With LDA, we obtain for Ca at the Sn position in RuSn2 (I4/mcm) (sublattice concentration 1/16) (remark: doubtful: it includes the strain energy of another functional's geometry) a substitutional energy of -0.38 eV.
Calculations on O substituting for C in Mo3Al2C (P4132) (1 in 4) with LDA yield a DOS near E_F (about ±0.4 eV) of 0.698 states/eV per atom.
Calculations on Ge at the Mg position in MgVO3 (Cmcm) (sublattice concentration 1/8) with HSE yield a computed largest E_g near the Fermi energy of 3.199 eV, a computed HOMO-LUMO gap of 3.199 eV, a total spin magnetic moment of the cell of 8 μ_B and a largest on-site spin moment of 0.813 μ_B.
With r²SCAN, we obtain for MgAsP (Pna2_1) a conduction-band effective mass of 0.49 m₀.
Calculations on Mg2Hg4Se5S (P1) with optB88-vdW (remark: doubtful: it includes the strain energy of another functional's geometry) yield an enthalpy of formation of -0.54 eV/atom.
With r²SCAN, we obtain for CaPdAgZn(11-20) surface (R3m) (6.6-Å-thick slab) a nearest-neighbor distance averaged over all atoms of 2.674 Å, a slab thickness d between the centres of the outermost atoms of 4.516 Å and a minimum interatomic distance of 2.498 Å.
Calculations on IrInO4(001) surface (P2/c) (7.9-Å-thick slab) with HSE yield an ionization potential (IP) of 6.62 eV.
Calculations on RbKScSbTe4 (P2/m) with mBEEF yield an enthalpy of formation of -1.01 eV/atom.
Calculations on YCuO3(100) surface (Pnma) (9.3-Å-thick slab) with MACE-MPA-0 (machine-learned potential) yield a γ_surf of 0.92 J/m^2.
Calculations on Zr2Ti2CrN5(110) surface (I4mm) (6.6-Å-thick slab) with HSE (remark: not the ground state) yield a work function Φ of 2.63 eV.
Calculations on ScBiS2(010) surface (C2/c) (5.5-Å-thick slab) with r²SCAN yield a γ_surf of 0.62 J/m^2.
Calculations on a neutral H interstitial defect in Co6ZrSi4 (P-6m2) (calculated in a cell of 33 atoms) with HSE yield a DOS near E_F (about ±0.4 eV) of 0.314 states/eV per atom.
With WC, we obtain for TiMo(010) surface (Pmmn) (11.0-Å-thick slab) a work function Φ of 2.94 eV.
With SOGGA, we obtain for a film, in (110) orientation, of TiTaWAl (approx. thickness 12 Å, Cu instead of the outermost Al) a DOS near E_F (about ±0.2 eV) of 0.742 states/eV per atom.
Calculations on S at the O position in Hf2Zr2C3O (R-3m) (sublattice concentration 1/4) with HSE yield a DOS near E_F (about ±0.4 eV) of 0.257 states/eV per atom.
With PBE0, we obtain for a neutral missing Pb atom in Cs2Pb2STe2 (C2/m) (calculated in a cell of 28 atoms) a computed largest E_g near the Fermi energy of 1.174 eV and a computed HOMO-LUMO gap of 0.468 eV.
With GGA-PBEsol, we obtain for Nb3WMo2 (Imma) a DOS near E_F (about ±0.4 eV) of 0.664 states/eV per atom, an isotropic shear modulus μ (Hill approximation) of 87.82 GPa, an isotropic Young's modulus in the Voigt–Reuss–Hill (VRH) scheme of 234.7 GPa, a Voigt-Reuss-Hill Poisson ratio ν_VRH of 0.336, a longitudinal sound speed in the polycrystalline material of 5.668 km/s and a shear sound speed (polycrystalline) of 2.816 km/s.
With HSE, we obtain for VCr(111) surface (Fd-3m) (10.0-Å-thick slab) a work function Φ of 4.09 eV.
With HSE, we obtain for a (101) film of BaMg (about 12 Å thick) a work function Φ of 2.45 eV.
Calculations on Hf10Zn4AlGa (Cmmm) with r²SCAN yield a V/N of 18.9 A^3/atom.
With rev-vdW-DF2, we obtain for Hf2Pt4Se8Te3S (P1) a DOS near E_F (about ±0.4 eV) of 0.284 states/eV per atom.
With PET-MAD-S 1.6 (machine-learned potential), we obtain for Y8C3N (R-3m) an isotropic shear modulus μ (Hill approximation) of 26.17 GPa, an isotropic Young's modulus in the Voigt–Reuss–Hill (VRH) scheme of 67.30 GPa, a C11 of 137.4 GPa, a C12 of 39.72 GPa, a C13 of 17.87 GPa and a C33 of 74.08 GPa.
Calculations on MgHgZn2Te2Se2 (C2) with PET-OMat-S+D3(BJ) (machine-learned potential) yield an enthalpy of formation of -0.52 eV/atom.
Calculations on the (11-20) surface of La2Pt3NiIn2 (P3m1) (11.4 Å film) with r²SCAN yield a work function Φ of 3.41 eV.